Task: estimate the DFT (r2SCAN) result for a neutral S vacancy in Rb2Zn3S4 (Ibam).
Answer: total magnetic moment change ΔM upon vacancy formation 0.00 μB

Q: What does DFT (r2SCAN) give for a neutral Ga vacancy in CaRhGa6 (P4/mmm)?
A: The total magnetic moment change ΔM upon vacancy formation is 0.00 μB.

Q: What does DFT (r2SCAN) give for a neutral Hf vacancy (VHf) in Hf3Si2 (P4/mbm)?
A: The total magnetic moment change ΔM upon vacancy formation is 0.00 μB.

Q: What does DFT (r2SCAN) give for a neutral Cu vacancy (VCu) in Cu2Al2Te3S (C2)?
A: The total magnetic moment change ΔM upon vacancy formation is 0.00 μB.

Task: estimate the r2SCAN+rVV10 result for a neutral Te vacancy (VTe) in MgCd2Te3 (I-4m2).
Answer: total magnetic moment change ΔM upon vacancy formation 0.00 μB

Q: What does DFT (r2SCAN) give for a neutral Zn vacancy (VZn) in CuAu6Zn2 (P42/mnm)?
A: The total magnetic moment change ΔM upon vacancy formation is 0.00 μB.

Q: What does DFT (r2SCAN) give for a neutral O vacancy (VO) in La5Mn5O16 (P1)?
A: The total magnetic moment change ΔM upon vacancy formation is 2 μB.

Task: estimate the DFT (r2SCAN) result for a neutral O vacancy (VO) in Pb2Pa2O7 (Cmmm).
Answer: total magnetic moment change ΔM upon vacancy formation 0.00 μB

Q: What does DFT (r2SCAN) give for a neutral N vacancy (VN) in Ti4GaN2 (Cmcm)?
A: The total magnetic moment change ΔM upon vacancy formation is 0.00 μB.

Q: What does DFT (r2SCAN) give for a neutral Mg vacancy (VMg) in YMg2Pt (Cmcm)?
A: The total magnetic moment change ΔM upon vacancy formation is 0.00 μB.

Task: estimate the DFT (r2SCAN) result for a neutral Co vacancy (VCo) in FeCo3 (Fm-3m).
Answer: total magnetic moment change ΔM upon vacancy formation -1.94 μB

Task: estimate the DFT (r2SCAN) result for a neutral Se vacancy in In2TeSe (P-6m2).
Answer: total magnetic moment change ΔM upon vacancy formation 0.00 μB